First-principles data

| Crystal | Symmetry | Case | Functional | Remark | Calculated direct band gap [eV] | measured |
|---|---|---|---|---|---|---|
| rhombohedral NbTaLi2O6 | R-3, rhombohedral | - | optB88-vdW | - | 3.111 | - |
| Sn8S3Se3Te2 | Pm | - | DFT (LDA) | - | 0.441 | - |
| A-La2O3 | - | (0001) in-plane biaxial strain of +1.5% | HSE06@PBE | - | 5.831 | La2O3 (C-form, Ia-3): optical gap 5.6 eV (film, onset of strong absorption, UV absorption edge) |
| Sc3InN4 | Pm-3m | -0.8% biaxial strain in the (001) plane | WC | - | 0.594 | - |
| tetragonal Na4SSe | P4/mmm, tetragonal | (001) in-plane biaxial strain of +1% | PBE0@PBE | - | 3.852 | - |
| rock-salt ScN | Fm-3m | +2% uniaxial strain along [001] | hybrid DFT (HSE06) | doubtful: the step to a band edge, which was taken from another method's bands, may not hold here | 2.006 | unstrained ScN (rock-salt, Fm-3m): smallest direct gap 2.1 eV |
| In2ScAlN4 | P3m1 | on the lattice of In2GaAlN4 | HSEsol | - | 1.911 | - |
| orthorhombic Si2GeO6 | C222, orthorhombic | (001) in-plane biaxial strain of -1.6% | HSE06@PBE | - | 6.590 | - |